With harmonic transition-state theory on rev-vdW-DF2, we obtain for the reaction RhCl(PF3)2* → RhCl(PF3)* + PF3* on Rh(111) precovered with 15.9 Zn per nm² (1.57 nm² cell) (remark: this method missed its lab check on clean surfaces' barriers; it may split as it lands; no saddle was found on the path; may be too fast, as any rise to the separated fragments isn't counted) a log10 of the rate constant of the forward reaction in s⁻¹ at 200 °C of 1.5, a log10 of the rate constant of the forward reaction in s⁻¹ at 300 °C of 3.9 and a log10 of the rate constant of the forward reaction in s⁻¹ at 400 °C of 5.7.
Calculations on the reaction Ru(CH3)Cp(CO)2* → Ru(cyclo[CCHCHCHCH])(CH3)(CO)2* + H* on Ru(0001) precovered with 1.9 (Cp) per nm² (periodic surface cell of 1.59 square nanometres) with harmonic transition-state theory on RPBE//rev-vdW-DF2 (remark: may be too fast, as any rise to the separated fragments isn't counted; the reactant is unbound in this method, so this means little) yield a log10 of the rate constant of the forward reaction in s⁻¹ at 200 °C of 8.2, a log10 of the rate constant of the forward reaction in s⁻¹ at 300 °C of 9.0 and a log10 of the rate constant of the forward reaction in s⁻¹ at 400 °C of 9.5.
Calculations on cyclo[CH2CH2CH2CH2CH2CH2CHCH]* → cyclo[CH2CH2CH2CHCH2CH2CHCH]* + H* on Ir(100) with harmonic transition-state theory on optB88-vdW//rev-vdW-DF2 (remark: the same calculation in rev-vdW-DF2 missed its lab check on barriers) yield a log10 of the rate constant of the forward reaction in s⁻¹ at 200 °C of 6.2, a log10 of the rate constant of the forward reaction in s⁻¹ at 300 °C of 7.3, a log10 of the rate constant of the forward reaction in s⁻¹ at 400 °C of 8.0, a log10 of the reverse rate constant in s⁻¹ at 300 °C, per site at unit coverages of 5.7 and a log10 of the reactive sticking probability at 300 °C of 0.0.